With LC-ωPBE-D3(BJ)/SMD//B3LYP-D4, we obtain for the aqueous reaction of the HF2⁻ anion with Zn(OH)(H2O)2-OIn(OH)2(H2O) (a model cluster for oxides of In, Ga, Zn or Sn, including IGZO and ITO) that breaks the Zn-O bond (3 extra explicit H2O, [etchant] = 1 M, incoming ligand coordinates to the metal first) (remark: this method missed its lab check; the change with temperature is unreliable; the metal has fewer neighbors than in many solids, so may react far more easily than its film; the metal may hold too few waters; ωB97M-V's barriers on metals are below measured ones; forms with a further bridge, which can be much lower, were left out) a log10 of the pseudo-first-order Eyring rate constant per bond in s⁻¹ at 80 °C and 1 mol/L etchant of 8.1. With LAK on r2SCAN geometries, we obtain for a Ga atom (bonded to 4 O; 3.82 Å from the defect) at interstitial H (charge -1; as a hydroxyl; nearest metals Ga at 2.3 Å, Zn at 2.6 Å, Ga at 2.6 Å, In at 2.8 Å and Zn at 2.9 Å) in a-InGaZnO (In:Ga:Zn = 1:4:1) (remark: such values missed their lab check; a learned potential made the glass; metals trap two of the electrons, and in HSE06 such forms are almost never as stable as charge +1; includes a lasting rearrangement of the glass) a ⁷¹Ga NMR quadrupolar coupling parameter C_Q of -17.2 MHz. Calculations on the gas-phase ligand exchange Ir(hfac)(CO)2 + Si2H6 → IrH(CO)2 + CF3C(O)CHC(CF3)OSiH2SiH3 (hfac: hexafluoroacetylacetonate) with ωB97X-D3(BJ) yield a 298 K reaction entropy at 1 bar of 46.9 J/(mol K) and a zero-point energy difference (products minus reactants) of -0.7 kJ mol⁻¹. With rev-vdW-DF2, we obtain for a bilayer of ZrSSe (Se-Zr-S from the bottom) on SnS2 in AbC BaC stacking (site order bottom to top, uppercase = anion, coherently strained layers) (remark: not checked against measurements) a calculated band gap of 0.46 eV. With r2SCAN, we obtain for the C_i defect in molybdenum monophosphide (MoP) [P-6m2, No. 187] (ground-state configuration, C adjacent to 3 Mo and 6 P) (remark: rough, from a coarse k-mesh) a defect relaxation volume of 8.4 Å³. With r2SCAN+rVV10 on rescaled rev-vdW-DF2 geometries, we obtain for Ir in place of one Si atom 5.1 Å below the Si-terminated C49-TiSi2(021) surface (axes a < c < b) (remark: the same calculation in rev-vdW-DF2 missed its lab check on pure metals; the real surface would probably be partly covered by its own adatoms) an E_f(Ir_Si) with respect to solid Ir and Si of 0.14 eV. With r2SCAN+rVV10//rev-vdW-DF2, we obtain for OH on Mo(110) with 3.6 preadsorbed PF3 per nm² (simulation cell of 1.12 nm² in the surface plane) (remark: the same calculation in rev-vdW-DF2 missed its lab check on clean surfaces) a formation energy referenced to gas-phase H2O and H2 of -1.69 eV and a ΔΔE_ads vs. clean surface (positive = weaker binding) of -0.13 eV. With PBEsol, we obtain for the band of the Si-O stretch of O bonded to Hf and Si (mixed with the Hf-O stretch of O bonded to Hf and Si; one mode per cell) at the reacting site before the step O-HfCl2(OH)* + H2O → O-HfCl(OH)2* + HCl (earlier: HfCl4 binds at O-H and loses Cl as HCl, then H2O replaces the grafted group's Cl with OH, releasing HCl) on α-cristobalite SiO2(101) with 4.9 single silanols per nm² (1.6 nm² cell) (remark: not checked against measurements) an infrared intensity per cell for polarization perpendicular to the surface of 7.7 km/mol. Calculations on an In atom (bonded to 7 O; to 6 O without the defect; 3.50 Å from the defect) at interstitial H (charge -1; as a hydroxyl; nearest metals In at 2.5 Å, Ga at 2.7 Å, In at 2.8 Å, In at 2.8 Å and Ga at 2.9 Å) in In-Ga-O in the amorphous phase (In:Ga at. ratio 2:1) with HSE06 on r2SCAN geometries (remark: such values missed their lab check, which had only other elements; a learned potential made the glass; it may ionize in a larger cell; metals trap two of the electrons, and in HSE06 such forms are almost never as stable as charge +1; includes a lasting rearrangement of the glass) yield a ¹¹⁵In quadrupole coupling C_Q (eQV_zz/h) of 181 MHz. Calculations on the transition state for the gas-phase protolysis reaction ZrCl2I2 + HI → ZrClI3 + HCl (on the singlet potential energy surface) with ωB97X-D3(BJ) yield a length of the forming H–Cl bond of 1.60 Å and a MBO of the forming H–Cl bond of 0.39. With r2SCAN, we obtain for niobium(III) nitride (NbN) [Fm-3m, No. 225] (stretched equally in all directions within (110), thickness unconstrained) (remark: in r2SCAN the structure is unstable, or nearly so, even before it's strained) an average in-plane true stress at 8% biaxial strain of 26.4 GPa, an average in-plane true stress at 10% biaxial strain of 29.7 GPa, an average in-plane true stress at 12% biaxial strain of 34.8 GPa, an average in-plane true stress at 14% biaxial strain of 40.2 GPa, an average in-plane true stress at 16% biaxial strain of 45.1 GPa and an average in-plane true stress at 18% biaxial strain of 49.2 GPa. Calculations on initially adsorbate-free hexagonal La2O3(0001) bearing 0.8 adsorbed HCl per nm² (lateral cell area of 1.20 nm²) with r2SCAN+rVV10 yield a ⟨q_Bader⟩ before modification, surface O sites taking up 1 added H of -1.38 e, a final-state mean Bader charge of surface oxygen bonded to 1 added H of -1.34 e, a starting mean length of the surviving O–La back bonds at surface O to which 1 added H will be bonded of 2.347 Å and a dbb(O–La), mean over intact back bonds, after modification, surface O bonded to 1 added H of 2.542 Å. With DD-PBE0 on HSE06 geometries, we obtain for the H_i–Ca_Y center in bixbyite yttrium sesquioxide (charge -1, spin 1/2, on the Y site with 6 O at a mean 2.28 Å, about C1 symmetry, nucleus: Ca with 6 O at 2.36 to 2.38 Å, part of the defect, 4.15 Å from the atom with the most spin) (remark: this charge is never the stable one) a ⁴³Ca quadrupolar coupling constant CQ of -3.76 MHz and an integrated spin magnetization in the atom's Voronoi volume of 0.003 electrons. With r2SCAN+rVV10, we obtain for carbon-doped t-ZrO2 (P42/nmc), anion-site dopant fraction 1.56%, compensating oxygen-vacancy fraction 1.56% of O sites (no external stress, supercell composition Zr32CO62) (remark: not checked against measurements) a B_VRH of 196 GPa and a Hill-averaged shear modulus of 71 GPa. With r2SCAN+rVV10, we obtain for Ca/Si co-substituted Al0.67Sc0.33N in the layered hexagonal phase, kept flat, with cation-site fractions of 8.33% and 8.33%, respectively (no applied stress, one SQS realization with cell contents Al24Sc16Si4Ca4N48) a volume/cation of 22.83 Å³ and an axial ratio c/a of 1.226. Calculations on Al(CH3)3(ads) → Al(CH3)2(ads) + CH3(ads) on Al-terminated CuAl2(001) (θ phase) precovered with 2.2×10¹⁴ dmap per cm² (1.83 nm² cell, dmap: 1-dimethylamino-2-propoxide) with harmonic transition-state theory on r2SCAN+rVV10//rev-vdW-DF2 (remark: the same calculation in rev-vdW-DF2 missed its lab check on clean surfaces' barriers; the surface itself rearranges; the layer rearranges into a higher form than its reference, and a lower one may exist; getting through the layer probably has a higher barrier) yield a log10 kb (s⁻¹ per site, unit coverages) at 300 °C of 9.1. Calculations on a Si atom (in C3H9Si; bonded to 3 C, and to O of the surface) of reacted SiHMe3 (split into C3H9Si (on O) and OH (with O from the slab, with no bond to the surface)) on bare Cu2O(111) (coverage 0.81 per nm²) with HSE06 ΔSCF on r2SCAN+rVV10 geometries (remark: not checked against measurements; another termination may be more stable; the surface is metastable, as it has a lower form; includes a rearrangement of the slab; other products may be lower) yield a core-level Si 2p3/2 binding-energy shift (relative to Si bonded to H and 3 C in gaseous SiHMe3) of 0.57 eV. With r2SCAN+rVV10//rev-vdW-DF2, we obtain for the reaction Al(N(CH3)2)(C2H5)* → Al(N(CH3)2)* + C2H5* on Al-terminated D023-ZrAl3(110) (remark: this method puts whole depositions too far uphill) a surface reaction energy ΔE, each adsorbate in its own cell of 0.65 eV. Calculations on gaseous MgCp (name: (cyclopentadienyl)magnesium) with G0W0@ωB97X-D3(BJ)//ωB97X-D3(BJ) (remark: not checked against measurements) yield an ionization energy of occupied level 7, counted from the highest, degenerate levels grouped of 17.9 eV, an ionization energy of occupied level 8, counted from the highest, degenerate levels grouped of 22.4 eV and an ionization energy of occupied level 9, counted from the highest, degenerate levels grouped of 26.9 eV. With ωB97M-V/C-PCM//B3LYP-D4, we obtain for the aqueous cleavage of the Ge-O bond of Ge(OH)3-OGe(OH)3 (a cluster model of GeO2) by acid hydrolysis with H3O⁺ (6 further explicit waters, etchant at 1 mol/L, associative path) (remark: this method missed its lab check; probably too high, as the hydronium must stay beside the bond) a free energy of the pre-reaction complex with respect to the isolated reactants at 25 °C of 32.4 kJ mol⁻¹, a Gibbs free energy change at 25 °C from the separated reactants to transition state 1 (Ge-O bond-forming step) of 50.6 kJ mol⁻¹, a free energy of intermediate 1 (adduct) at 25 °C with respect to the separated reactants of 45.9 kJ mol⁻¹, a ΔG‡(TS2, H transfer) measured from the separated reactants at 25 °C of 54.2 kJ mol⁻¹, a ΔG(IM2) relative to isolated reactants (adduct, T = 25 °C) of 48.9 kJ mol⁻¹ and a relative Gibbs energy of the third transition state (hydrogen transfer, 25 °C, separated reactants = 0) of 53.7 kJ mol⁻¹. Calculations on the In_W defect in tungsten monocarbide (WC) [P-6m2, No. 187] with r2SCAN (remark: not checked against measurements) yield a defect formation energy of dissolved In, chemical potentials fixed by bulk In and bulk W of 5.90 eV. Calculations on β-Ga2O3 (C2/m) with Te on 4.17% of the Ga sites (1.6×10²¹ cm⁻³) (periodic array of neutral dopants, site beside 6 O, at the undoped r2SCAN lattice, site symmetry m, no spin-orbit coupling) with LAK on r2SCAN geometries (remark: not checked against measurements; another form is close in energy, and other methods may prefer it) yield a mean energy of the majority-spin Te p level in the conduction band (above the valence band edge) of 5.81 eV, a bottom of the majority-spin Te p level in the conduction band (above the valence band edge) of 5.40 eV, a top of the majority-spin Te p level in the conduction band (above the valence band edge) of 6.51 eV, a filling of the majority-spin Te p level in the conduction band of 0.0 % and a share on Te of the majority-spin Te p level in the conduction band of 36 %. Calculations on the C_O–Al_Hf center in ordered Hf0.5Zr0.5O2 [Pc, No. 7] (polar orthorhombic phase, Hf and Zr in alternate (001) planes, charge 0, spin 1/2, on the O site with 2 Hf and 1 Zr at a mean 2.11 Å, about C1 symmetry, nucleus: Zr with 7 O at 2.09 to 2.26 Å, 3.15 Å from the atom with the most spin) with HSE06 (remark: the isotropic part is numerically unsure by about 3 MHz; the isotropic part lacks core polarization) yield a ⁹¹Zr isotropic hyperfine coupling constant of -13.0 MHz. With r2SCAN+rVV10//rev-vdW-DF2, we obtain for cyclo[CH(CH3)CH2CH2CH2CH2] adsorbed on Si-terminated HfSi(210) (axes b < c < a) (remark: the same calculation in rev-vdW-DF2 missed its lab check) a surface binding energy of the adsorbate, Eb (negative if bound) of -0.69 eV and a formation energy referenced to gas-phase CH4 and H2 of 3.86 eV.